Calculated properties

According to r²SCAN+rVV10, Ti3PtN (P4/mbm, #127) has a spin polarisation of the current, negative for the minority spin of 0.0 %, a root-mean-square Fermi velocity of 3.13 10⁵ m/s, a lowest plasma frequency of any direction of 2.79 eV, a resistivity times mean free path of 17.7 10⁻¹⁶ Ω m², a resistivity times mean free path, along the best axis of 14.9 10⁻¹⁶ Ω m² and a resistivity times mean free path, along the worst axis of 19.5 10⁻¹⁶ Ω m².
According to r2SCAN meta-GGA, Ac3Ir (P-3m1) has a spin polarisation of the current, negative for the minority spin of 0.0 %.
At the r2SCAN meta-GGA level, BaGe3 (P63/mmc) shows a spin polarisation of the current, negative for the minority spin of 0.0 %.
According to r²SCAN+D4, RhSe3 (C2/m, #12) has a spin polarisation of the current, negative for the minority spin of 0.0 %, a root-mean-square Fermi velocity of 3.43 10⁵ m/s, a lowest plasma frequency of any direction of 0.75 eV, a highest plasma frequency of 2.11 eV, a resistivity times mean free path of 71.6 10⁻¹⁶ Ω m² and a resistivity times mean free path, along the best axis of 45.0 10⁻¹⁶ Ω m².